Computed values

At the r²SCAN level, diffusion of interstitial Fe in Ti (P63/mmc) (remark: this method missed its lab check) shows a height of the highest saddle point above the substitutional configuration of the diffusing atom of 1.30 eV.